Calculated properties

HSE run on α-quartz silicon dioxide, N_{O} defect, charge +1, spin 1, about C1 symmetry, nucleus: O with 2 Si at 1.58 to 1.63 Å, 2.67 Å from the atom with the most spin (remark: HSE06, which gave the structure, may spread the hole too far) finished: integrated p spin density inside the atomic PAW sphere = 0.038 electrons
HSE run on alpha-Al2O3 in R-3c, F on O's site next to a vacancy of O, charge 0, spin 1/2, about C1 symmetry, nucleus: O with 4 Al at 1.85 to 2.01 Å, 3.06 Å from the atom with the most spin finished: integrated p spin density inside the atomic PAW sphere = 0.023 electrons